First-principles data

compound; functional; ΔE_f [eV/atom]
C15 ZrCr₂; mBEEF; 0.21